Pt2Al3 [P-3m1, no. 164], free-standing [0001] nanowire (d = 0.44 nm), 5-atom Al3Pt2 repeat unit by RPBE on rescaled r²SCAN geometries -> g(EF), electronic density of states per atom at the Fermi level 0.191 states/(eV atom)